Computed values

According to r2SCAN meta-GGA, tetragonal Mo₅SiAs₂ [I4/mcm] has a cell volume per atom of 14.8 Å3/atom.

According to r2SCAN+rVV10, Sb3AsS6 [Pmc21] has a cell volume per atom of 24.0 Å3/atom.

At the HSEsol level, orthorhombic MnGeO₄ [Pmn2₁] shows a magnetic moment of 0.00 μB/atom.

At the r2SCAN meta-GGA level, Sc6SeS4 [C2/m] shows a cell volume per atom of 19.1 Å3/atom.

At the r2SCAN meta-GGA level, orthorhombic Ru₄Si₃ [Pnma] shows a magnetic moment of 0.00 μB/atom.

According to r2SCAN meta-GGA, orthorhombic YB₃O₆ [Pbcn] (temperature: 300) has a lattice thermal conductivity κL in the c direction at 300 K from the phonon BTE with the r2SCAN functional of 9.26 W m⁻¹ K⁻¹.

At the r2SCAN meta-GGA level, the (010) surface of BaLa4Si3O13 [P21/m] shows a valence band maximum below the vacuum level of 5.13 eV.

At the r2SCAN meta-GGA level, cubic Sc₃ZrON₃ [Pm3̄m] (spin-orbit: if heavy) shows a logarithmic average phonon frequency ω_log in r2SCAN, including any spin-orbit correction of 43.3 meV, an intrinsic London penetration depth from r²SCAN, with any correction for spin-orbit coupling of 38 nm, a ξ_clean (r²SCAN, incl. spin-orbit coupling correction, if any) of 1547 nm and a λ⟨ω²⟩ (r2SCAN, with any SOC correction) of 872 meV².

According to r2SCAN meta-GGA, trigonal Sc₈MoB₁₂O₃ [P3̄m1] (spin-orbit: if heavy) has a minimum over directions of the phonon-limited resistivity ρ at 300 K (r2SCAN, with SOC correction if any) of 37.53 μΩ·cm, a resistivity anisotropy ρ_max/ρ_min (r2SCAN, with any spin-orbit correction) of 9.19, a phonon-limited resistivity at 77 K from the Ziman formula (r2SCAN, including any spin-orbit correction) of 5.23 μΩ·cm, a phonon-limited TCR at 300 K of 0.448 % per K, an electron Drude lifetime τD at T = 300 K from r2SCAN, with spin–orbit correction if any of 11.3 fs and a ħω_p (r2SCAN, incl. any SOC correction) of 2.85 eV.

At the r2SCAN meta-GGA level, tetragonal Mn₂FeAg₂ [P4/nmm] shows a ρλ product of 17.6 10⁻¹⁶ Ω m², a minimum ρλ over the transport axes of 12.9 10⁻¹⁶ Ω m², a resistivity times electron mean free path along the axis where the product is largest of 64.6 10⁻¹⁶ Ω m² and a spin polarization of the current (negative for minority spin) of 0.00 %.

At the r2SCAN meta-GGA level, the (111) surface plane of elpasolite-type K₂LiFeF₆ shows a valence band maximum below the vacuum level of 5.62 eV.

At the perturbation theory (r2SCAN) level, Sr4PtAs2 [I-42d] (temperature: 900, bands: hse06, carriers: electrons, doping: 19) shows a high-frequency dielectric constant ε∞ used in the AMSET calculation of 10.1.

According to r2SCAN, for the best-conducting or the mean polarisation, ζ-Mn₂N (remark: above a zero of ε1 at 0.31 eV that is too damped to count) has a lowest plasmon energy ħω_p (highest-conductivity or averaged polarization) of 12.02 eV.

At the r2SCAN+rVV10 level, the (110) surface plane of cubic Ag₃Sn₂Ge₃P₆ [I4̄3m] shows a WF of 4.99 eV.

According to r2SCAN meta-GGA, tetragonal K₂MgSb [P4/nmm] has a width of the transparency window above the lowest plasmon of 0.53 eV, a width of the hyperbolic energy window of 0.63 eV, a chroma √(a*² + b*²) of 8, a lightness L* of 50, a CIELAB a* of 5 and a colour coordinate b* of -6.

According to r2SCAN meta-GGA, the (116) surface plane of tetragonal SrNi₂P₂ [I4/mmm] (spin polarisation off) has a WF of 3.47 eV.

At the r2SCAN meta-GGA level, hexagonal NaMo₃Te₃ [P6₃/m] shows a computed energy band gap of 0.00 eV.

According to r2SCAN+rVV10, tetragonal HgGa₂SiAs₄ [I4̄2m] (temperature: 300, grain: 50) has a lattice thermal conductivity κL in the c direction at 300 K from the phonon BTE with the r2SCAN functional of 6.43 W m⁻¹ K⁻¹ and a κL/κL,bulk for 50 nm grains at 300 K (r2SCAN+vdW) of 41 %.

According to HSE06 hybrid DFT, Ba2ZnS2F2 [P-4m2] has a computed minimum direct band gap of 3.32 eV, a volumetric mass density of 4.81 g cm⁻³ and a formation energy with respect to competing phases of 66 meV/atom.

According to r2SCAN meta-GGA, monoclinic Ba₈Pd₃Pt₂ [C2/m] has a formation energy per atom of -0.59 eV/atom.

According to an index that was given by hand, hexagonal SrInGaAs₂ [P6₃mc] (gap: HSE06, wavelength: 365, period: 100, width: 30, height: 150) (remark: with an index that was given by hand) has a transmission of the wire grid at 365 nm of 58 %, a film n at 365 nm of 4.01 and an optical constant k of the film at 365 nm of 2.47.

At the Meep, on r2SCAN+rVV10 with the gap of HSE06 level, half-Heusler HfIrSb [F4̄3m] shows an extinction ratio of the wire grid at 248 nm of 44.8 dB and a transmission of the wire grid at 248 nm of 36 %.

According to HSE06 hybrid DFT, tetragonal Ag₂BeGeTe₄ [I4̄2m] has a magnetic moment of 0.00 μB/atom.

At the r2SCAN meta-GGA level, Mg4B7F [P-3m1] shows a logarithmic average phonon frequency ω_log in r2SCAN of 60.0 meV, a London magnetic penetration depth of the defect-free crystal from r2SCAN of 54 nm, an intrinsic coherence length ξ0 from r²SCAN of 39 nm, a r2SCAN superconducting gap anisotropy on the Fermi surface of 171 % and a twice the first moment of the Eliashberg function α²F(ω) in r2SCAN of 2876 meV².

According to Boltzmann equation in PET-OMAD, on a structure that the potential relaxed and DFT didn't, orthorhombic ZnTeO₃ [Pbca] (temperature: 300) has a wave-like tunneling fraction of κL at 300 K from the Boltzmann transport equation with a machine learning potential of 28.61 %, a fractional four-phonon scattering rate Γ4/Γ_tot of heat-carrying phonons at 300 K from the Boltzmann transport equation (BTE) using an ML interatomic potential of 10.7 %, a κ-weighted median phonon MFP (MLIP, BTE, 300 K) of 8.3 nm, a lattice contribution to the a-axis thermal conductivity at 300 K (MLFF + BTE) of 0.99 W m⁻¹ K⁻¹, a MLIP-BTE κl ∥ b at 300 K of 1.92 W m⁻¹ K⁻¹ and a c-axis κ_lat at 300 K from Boltzmann transport with a machine-learned force field of 1.40 W m⁻¹ K⁻¹.

At the Boltzmann equation in r2SCAN level, trigonal Ag₂InAlO₄ [P3̄m1] shows a fraction of the phonon thermal conductivity carried by interband tunneling at 300 K (r2SCAN BTE) of 1.42 %, an anisotropy factor κ_lat(max)/κ_lat(min) at T = 300 K from the BTE with the r2SCAN meta-GGA of 1.25, a minimum over directions of the lattice thermal conductivity κl at 300 K from r2SCAN Boltzmann transport of 14.38 W m⁻¹ K⁻¹, an average relative linewidth ⟨Γ/ω⟩ at 300 K from the r2SCAN phonon Boltzmann equation of 1.95 %, a BTE-calculated mean phonon thermal conductivity κph at 300 K using the r²SCAN functional of 15.59 W m⁻¹ K⁻¹ and a r2SCAN orientationally averaged lattice thermal conductivity κ_lat for 50 nm grains at 300 K of 8.2 W m⁻¹ K⁻¹.

At the phonons at Γ and the response to a field (r2SCAN) level, AgCu2Sc3Se6 [P31m] (temperature: 900, bands: hse06, carriers: holes, doping: 19) shows a static dielectric constant used in AMSET of 21.0 and a ħω_po of 29 meV.

At the r2SCAN+rVV10 level, rhombohedral LiTaI₆ [R3̄] shows a magnetic moment of 0.00 μB/atom.

According to DFT (PBEsol), orthorhombic NaAuS [Ccc2] has a G of 8 GPa and an elastic modulus (E) of 22 GPa.

At the r2SCAN meta-GGA level, monoclinic Ho₃O₃(AsO₄) [C2/m] (temperature: 300) shows a relative weight of four-phonon processes in the scattering of heat-conducting phonons at 300 K (r2SCAN Boltzmann transport) of 4.9 % and a Λ at κ_cum/κL = 0.5 (r2SCAN phonon BTE, 300 K) of 62.5 nm.

According to r2SCAN meta-GGA, Ti3S4 [P63/m] has a G of 55 GPa and an elastic modulus (E) of 134 GPa.

At the r2SCAN+D4 level, orthorhombic HgV₂O₆ [Pbcn] shows a magnetic moment of 0.00 μB/atom.